Zn2GaO2N (P63mc, No. 186), partner: Ag(111) by r2SCAN -> r²SCAN adhesion energy per unit area on silver (111) 0.77 J/m², Wad/W_coh with Ag(111) (r2SCAN) 0.42, γ_int with Ag(111) (r2SCAN) 1.59 J/m²
CuInW2O8 (C2/c, No. 15) by r2SCAN -> r²SCAN adhesion energy per unit area on silver (111) 0.67 J/m², γ_int with Ag(111) (r2SCAN) 0.78 J/m², Wad/W_coh with Ag(111) (r2SCAN) 0.37